Simulation summary

According to r2SCAN meta-GGA, TaMoB2 in Amm2 has a bulk modulus of 312 GPa. According to linear response in r2SCAN, Sr2CuGeSi2 in Pmm2 (spin-orbit: if heavy) has an electron-phonon coupling λ of 0.36. According to r2SCAN+rVV10, Hg3BeTe4 in P-43m has a density of 7.46 g/cm³, an energy above competing phases of 28 meV/atom and a cohesive energy of 2.22 eV/atom. At the r2SCAN+U level, Sr3Fe3NbSi2O14 in P321 shows a shear modulus of 36 GPa and a Young's modulus of 96 GPa.